First-principles data

r²SCAN, against HSE06's band edges gives cobalt on the silicon site (Co_Si) in 2H-silicon carbide a donor CTL below the CB minimum of 1.92 eV, an acceptor level above the VBM of 1.66 eV and a deepest defect transition level, from the nearer of the VBM and CBM of 1.51 eV.
r2SCAN meta-GGA predicts that Pb2IrO6 [Pnnm] (remark: the magnetic order is undecided) has a magnetic moment of 0.00 μ_B/atom.